Simulation summary

At the DFT-r2SCAN level, Sr5Ga6O14 in Cmc21 shows a calculated band gap of 3.65 eV.

According to DFT-r2SCAN, Zr2Nb3Re in R-3m has a calculated band gap of 0.00 eV.

According to r2SCAN+rVV10, AgIn2AsS2 in I-4m2 has a calculated band gap of 0.24 eV.

At the DFT-HSE06 level, RbCuSe4 in P212121 shows a calculated band gap of 1.91 eV.